Task: estimate the PBE result for Mn3Ga (space group Pm) (-0.75% (001) biaxial strain).
Answer: calculated band gap 0.00 eV
In experiments on unstrained Mn3Ga (tetragonal DO22, I4/mmm), the band gap is 0 eV (a metal, no gap).

Task: estimate the PBE+D3(BJ) result for Sb4SeTe5 (space group C2/m).
Answer: bulk modulus 39 GPa